Simulation summary

Cd1 N4 Sc2 Si1 [No. 121], under 10 GPa pressure; DFT-r2SCAN; lowest optical phonon at the zone centre (negative if imaginary): 146.4 cm⁻¹
CaMgSe2 [C2/m]; DFT (LDA); hole mass (harmonic mean over directions): 0.374 m_e
Hf3Pd [P4/mmm]; LAK; density of states within about 0.2 eV of the Fermi level: 1.090 states/eV per atom; mean Fermi velocity: 2.624 10⁵ m/s
YScV2O8 [I-4]; HSEsol; calculated band gap: 4.0 eV
Ag2 Cd1 S4 Zr1 [No. 82]; WC; calculated band gap: 1.5 eV
In1 Sn1 [No. 123], under 2 GPa pressure; DFT-r2SCAN; density of states within about 0.2 eV of the Fermi level: 0.472 states/eV per atom; mean Fermi velocity: 12.34 10⁵ m/s
La2 Mg1 O6 Ti1 [No. 12]; DFT-PBEsol; energy of formation: -3.4 eV/atom
Al1 As6 In6 Sb1 [No. 160], under 1 GPa pressure; PET-MAD-S 1.6 (machine-learned potential) (remark: without LO-TO splitting); top optical phonon: 372 cm-1
Ca1 Cu1 Ni1 [No. 74]; PET-OMat-S (machine-learned potential); shear modulus (Hill average): 33.58 GPa; Young's modulus (Hill average): 88.39 GPa; Poisson's ratio (Hill average): 0.316; longitudinal speed of sound in a polycrystal: 4.755 km/s; transverse speed of sound in a polycrystal: 2.465 km/s; elastic Debye temperature: 324.2 K
Pt3 Ti5 [No. 115]; DFT-PBEsol (remark: without LO-TO splitting); top optical phonon: 349 cm-1
Bi1 Lu1 O6 Ra2 [No. 12], at the lattice parameters of Ra2LaBiO6; r2SCANh+SOC; calculated band gap: 2.2 eV
B2 Cd1 Ge1 O6 [No. 148]; SevenNet-0 (machine-learned potential); lowest optical phonon at the zone centre (negative if imaginary): 131.9 cm⁻¹